First-principles data

DFT (r2SCAN) predicts that bcc Mo Σ5 (210)[001] symmetrical tilt grain boundary with Cl impurity (solute concentration at the boundary of 1 atom/0.89 nm²) (remark: only its sign was checked against measurements) has a Rice-Wang strengthening energy per solute atom (positive = strengthening, negative = embrittling), solute in its most stable site on either fracture surface of -4.12 eV and a change in the Griffith work of interfacial separation due to the solute (most stable site on either fracture surface) of -0.74 J/m².
RPBE predicts that W at the fcc Cu Σ5 (310)[001] symmetric tilt GB (solute concentration at the boundary of 1 atom/0.81 nm²) (remark: only its sign in r2SCAN was checked against measurements) has an effect of solute on work of separation, per solute atom, Rice-Wang (positive = cohesion-enhancing, negative = embrittling), without solute rearrangement to other surface sites of 1.54 eV.